Simulation summary

[WC] Cu3Au-type Pt3Sn: mean density of states in a window of roughly ±0.4 eV centred on EF = 0.348 states/eV per atom
[SevenNet-l3i5 (machine-learned potential)] Ge2Si3C3 in Pm, #6, C-site Al (AlC) (site 1 of 3), 1 of 12 replaced: substitutional energy = 0.98 eV